DFT results

* Tl₂Bi₂Se₅ (P3̄m1, no. 164): rev-vdW-DF2 mean atomic volume 28.2 A^3/atom
* In₅N₂As₂Sb (R3m, no. 160), [0001] axis strained uniaxially by -2%: r²SCAN mean atomic volume 23.9 A^3/atom
* TiSn₂Se₃S₃ (R3, no. 146): r2SCAN+D3(BJ) mean atomic volume 23.7 A^3/atom
* C₁₂H₈N₂Te₄ (P1̄, no. 2), -1% isotropic strain within the (001) plane: HSE06+D3(BJ) mean atomic volume 12.3 A^3/atom